[r²SCAN+rVV10] bare W(110), MoO2Cl2 adsorbed on a full inhibitor layer of butanethiol (bound by BuSH → C4H9* + S* + ½ H2; 2.7 per nm²), less one molecule per cell,, 1.48 nm² cell: d_min(O_molecule–W_surface) = 2.05 Å, d_min(Mo_molecule–W_surface) = 2.58 Å, vertical distance of the precursor's Mo above the undisturbed layer's highest heavy atom = -2.1 Å, total Bader charge of the adsorbed molecule = -1.57 e